Simulation summary

We ran GGA-PBEsol on rhombohedral MnFeCoNi in R3m, rhombohedral (under biaxial strain of +1.5% in the (0001) plane) and found that its density of states within about 0.2 eV of the Fermi energy is 1.401 states/eV per atom, its avg. Fermi velocity v_F is 2.459 10⁵ m/s, its degree of spin polarisation around E_F is -9.06 %, its largest local spin magnetic moment μ_spin is 2.200 Bohr magnetons, its strain energy is 7.341 meV per atom and its average in-plane normal stress (+ tensile, − compressive) is 7.154 GPa.

We ran r²SCAN on rhombohedral Ta3MoC4 in R-3m, rhombohedral and found that its density of states within about 0.2 eV of the Fermi energy is 0.353 states/eV per atom, its G_Hill is 216.4 GPa, its VRH-averaged elastic modulus E is 535.5 GPa, its single-crystal elastic constant C11 is 611.0 GPa, its single-crystal elastic constant C12 is 187.3 GPa and its single-crystal elastic constant C13 is 221.0 GPa.

We ran WC on cubic MgCo2 in Fd-3m, cubic and found that its density of states within about 0.2 eV of the Fermi energy is 1.233 states/eV per atom, its degree of spin polarisation around E_F is -64.62 % and its largest local spin magnetic moment μ_spin is 1.493 Bohr magnetons.

We ran LDA (VWN) on trigonal Ir2Pt7 in P-31m, trigonal and found that its density of states within about 0.2 eV of the Fermi energy is 1.625 states/eV per atom.

When trigonal Co6N in P-31m, trigonal (magnetic ordering: ferromagnetic) is calculated with MGGAC, the density of states within about 0.2 eV of the Fermi energy is 0.825 states/eV per atom, the degree of spin polarisation around E_F is -56.33 % and the largest local spin magnetic moment μ_spin is 1.926 Bohr magnetons.

When CdZrCu4 in F-43m is calculated with AM05, the density of states within about 0.2 eV of the Fermi energy is 0.224 states/eV per atom.

We ran GGA-PBEsol on tetragonal TiTaNiGe5 in P4/mmm, tetragonal and found that its density of states within about 0.2 eV of the Fermi energy is 0.566 states/eV per atom.

When tetragonal FeNi5 in P4/mmm, tetragonal (under biaxial strain of +3% in the (001) plane) is calculated with EV93, the density of states within about 0.2 eV of the Fermi energy is 1.217 states/eV per atom, the degree of spin polarisation around E_F is -73.29 % and the largest local spin magnetic moment μ_spin is 2.704 Bohr magnetons.